{"compound": "Mo on W's site in free-standing monolayer WSe2 (2H) under 4% biaxial tension", "method": "r2SCAN+rVV10", "remark": "a lower bound, as the guest's own compounds aren't counted; not checked against measurements", "E_f (q = 0, W-rich, μ_Mo = μ(bcc Mo)) [eV]": -0.47, "E_f (q = 0, Se-rich, μ_Mo = μ(bcc Mo)) [eV]": -1.95}